DFT results

According to r2SCAN+rVV10, C6H12FeN8O8 (space group P-1) has a formation energy of -0.36 eV per atom.
According to DFT (r2SCAN), NbRuPd2 (space group Pmma) has a formation energy of -0.28 eV per atom.
At the r2SCAN+rVV10 level, Mg4SiTe6 (space group Cc) shows a formation energy of -0.75 eV per atom.
At the r2SCAN+rVV10 level, AgPbPuCl6 (space group P4_2nm) shows a formation energy of -1.68 eV per atom.